| Compound | Space group | Method | Enthalpy of formation [eV per atom] |
|---|---|---|---|
| AsGa3N2 | Imm2 | MACE-MPA-0 (machine-learned potential) | -0.21 |